First-principles data

Task: estimate the r²SCAN ΔSCF on r²SCAN+rVV10 geometries result for a Hf atom (bonded to 4 F, and to 3 O of the surface) of intact adsorbed HfF4 on dried a-SiO$_{2}$ with strained, exposed Si atoms and 1.4 free OH groups per nm² (coverage 0.69 × 10¹⁴ cm⁻²) (remark: its lab check passed, but had no case like this; one small patch, and a learned potential made the glass; the surface is metastable, as it has a lower form; partly dissociated, with a bond stretched by over 18%; its calibration, in a metal, may not carry over; at best metastable, as a reacted form is lower; less sure for a transition metal in a compound).
Answer: core-level Hf 4f7/2 binding energy (from the vacuum level of the adsorbate-free surface, calibrated to one measured line) 23.81 eV

Q: What does r²SCAN ΔSCF on r²SCAN+rVV10 geometries give for a surface Hf atom (bonded to 6 O, and to O of the adsorbate; 3.2 Å below the adsorbate-free surface's top heavy atom) beside intact adsorbed AlMe2(OiPr) on amorphous HfO$_{2}$ with 6.7 OH groups/nm² (coverage 0.84 × 10¹⁴ cm⁻²) (remark: its lab check passed, but had no case like this; one small patch, and a learned potential made the glass; its calibration, in a metal, may not carry over; less sure for a transition metal in a compound)?
A: The core-level Hf 4f7/2 binding energy (from the vacuum level of the adsorbate-free surface, calibrated to one measured line) is 20.86 eV.

Task: estimate the HSE06 ΔSCF on r²SCAN+rVV10 geometries result for a Hf atom (in Cl3Hf; bonded to 3 Cl, and to 4 N of the surface) of the adsorbed product of the step N-H* + HfCl4 → N-HfCl3* + HCl on (0001) face of beta-Si$_{3}$N$_{4}$ bearing 6.0 NH$_{2}$ and 6.0 NH species per square nanometre (coverage 0.67 × 10¹⁴ cm⁻²) (remark: its lab check passed, but had no case like this; its calibration, in a metal, may not carry over; the product may have lower forms; less sure, as electrons probably drifted into a level that the hole pulls down; less sure for a transition metal in a compound).
Answer: core-level Hf 4f7/2 binding energy (from the vacuum level of the adsorbate-free surface, calibrated to one measured line) 20.37 eV

Task: estimate the r²SCAN ΔSCF on r²SCAN+rVV10 geometries result for a Hf atom (in C9H24HfN3; bonded to 3 N, and to 2 Ge of the surface) of the adsorbed product of the step Hf(NEtMe)4 → Hf(NEtMe)3* + NEtMe* on clean (100) surface of germanium with p(2×2) ordering of buckled dimers (coverage 0.78 × 10¹⁴ cm⁻²) (remark: its lab check passed, but had no case like this; its calibration, in a metal, may not carry over; the product may have lower forms; less sure, as electrons probably drifted into a level that the hole pulls down; less sure for a transition metal in a compound).
Answer: core-level Hf 4f7/2 binding energy (from the vacuum level of the adsorbate-free surface, calibrated to one measured line) 20.73 eV